DFT results

DFT-PBEsol run on mitrofanovite Pt3Te4, boron-for-tellurium substitution (BTe) (site 2 of 2), 1 out of 16 finished: density of states N(E) averaged over approximately E_F ± 0.4 eV = 0.354 states/eV per atom
r2SCAN+SOC run on YSc3Zn8 in P3m1 finished: density of states N(E) averaged over approximately E_F ± 0.4 eV = 0.722 states/eV per atom
r2SCAN+rVV10 run on La2TiIr4Ge3 in C222, Co substituting for Ir (site 1 of 3), 1 in 12 finished: density of states N(E) averaged over approximately E_F ± 0.4 eV = 0.640 states/eV per atom
DFT-r2SCAN run on Sr5Ga2Al3Sn in P-6m2, no. 187, lead-for-gallium substitution (PbGa), 1 out of 6 finished: density of states N(E) averaged over approximately E_F ± 0.4 eV = 0.308 states/eV per atom
DFT-HSE06 run on Ta2IrAl3 in P63/mmc finished: density of states N(E) averaged over approximately E_F ± 0.4 eV = 0.432 states/eV per atom
DFT-PBEsol run on Zr2ZnIn in P4/mmm, no. 123 finished: density of states N(E) averaged over approximately E_F ± 0.4 eV = 0.801 states/eV per atom
DFT-PBEsol run on Mg4Rh3Ni in R-3m, neutral Rh vacancy (8-fold site), 32-atom cell finished: density of states N(E) averaged over approximately E_F ± 0.4 eV = 0.665 states/eV per atom
optB88-vdW run on HfTa2TiO8 in Cm, no. 8, neutral vacant oxygen site (VO) (site 7 of 8), simulation box of 36 atoms (remark: doubtful: the average over energy may be far from the value at the Fermi level itself, and can even change the other way) finished: density of states N(E) averaged over approximately E_F ± 0.4 eV = 0.289 states/eV per atom